First-principles data

Compound & Symmetry & Case & Theory & Remark & Result \\
\hline
Co$_{6}$HfSi$_{6}$ & P6/mmm & (10$\bar{1}$1) slab, slab thickness = 3.7 Å & r2SCAN & - & calculated band gap 0.00 eV \\
AuGaTe$_{3}$ & P$\bar{1}$ & (010) slab, slab thickness = 19.2 Å & HISS & - & valence band maximum below the vacuum level 5.03 eV \\
Ir$_{3}$Rh & I4/mmm & (100) slab, slab thickness = 3.8 Å & PBEsol & - & workfunction 5.65 eV \\
AlPdRhZn & P4mm & - & PET-MAD-S 1.6 (machine-learned potential) & - & wavenumber of the lowest-lying optical phonon at the Brillouin zone centre (negative if imaginary) 118.7 cm^-1 \\
GaHfMgRh & F$\bar{4}$3m & neutral Hf vacancy defect (VHf), pure-element reservoirs, 32-atom supercell & r2SCAN & - & formation energy 1.42 eV \\
Ga$_{6}$HfMo & P4/mmm & Ti-for-Hf substitution (TiHf), 1 in every 4 substituted & BEEF-vdW & doubtful: it includes the strain energy of another functional's geometry & energy of substitution -0.05 eV \\
N$_{7}$Ti$_{2}$Zr$_{5}$ & R$\bar{3}$m & W-for-Ti substitution (WTi), 16.7% W substitution & r2SCAN & - & unit-cell edge length a 3.183 Å; cell parameter along the c axis 54.28 Å; average nearest-neighbor distance at the 6-coordinate dopant site 2.214 Å; volumetric strain based on volume per atom 0.026 % \\
La8Ru3Pt2 & P-1 & neutral Pt-on-Ru antisite (6-fold site), 26-atom cell & vdW-DF2 & - & mean density of states in a window of roughly ±0.4 eV centred on E$_{F}$ 0.776 states/eV per atom \\